Si3N4 layer on the (1-100) surface of GaN, model's 14 N atoms bonded to two Si and one Ga in the amorphous Si3N4 in a stack | PBEsol on HSE06 geometries (remark: atoms' shifts narrowly missed their lab check; one small model of the interface; includes this model's interface dipole) | average N 1s binding-energy shift in the initial-state approximation, referenced to the mean of the nitrogen atoms inside the GaN: -1.31 eV | lower end of the range of initial-state N 1s binding energy shifts from the average line inside the GaN: -1.79 eV | highest initial-state N 1s core-level shift with respect to the mean in the GaN interior: -0.55 eV
BCl3 adsorbed on bare β-Si3N4(0001), coverage 0.67 per nm², intact | RPBE-D3//r²SCAN+rVV10 (remark: not checked against measurements; the surface is metastable, as it has a lower form; at best metastable, as a reacted form is lower in r2SCAN+rVV10) | adsorption energy E_ads (negative = exothermic): -1.42 eV
a-InGaZnO (In:Ga:Zn = 5:1:3), Zn atom (bonded to 4 O; 3.37 Å from the defect) at interstitial H (charge -1; as a hydroxyl; nearest metals Ga at 2.4 Å, Ga at 2.5 Å, In at 2.6 Å, Zn at 3.0 Å and In at 3.1 Å) | r2SCAN (remark: such values missed their lab check; a learned potential made the glass; it may ionize in a larger cell; metals trap two of the electrons, and in HSE06 such forms are almost never as stable as charge +1; includes a lasting rearrangement of the glass) | ⁶⁷Zn quadrupolar coupling constant C_Q: 15.0 MHz | electric-field-gradient (EFG) asymmetry η: 0.82
Al2O3 in the amorphous state, reaction Al-O + H2O → Al-OH + H-O of one molecule with one Al-O bond, minimum encountered when sampling such bonds | r²SCAN on r²SCAN+rVV10 geometries (remark: barely checked against measurements; a learned potential made the glass; probably about 0.2 eV too low, to judge by coupled cluster on molecules; the search is unsure in glasses with a metal; includes a lasting rearrangement of the glass) | TS energy (relative to the isolated molecule and bare glass): -0.67 eV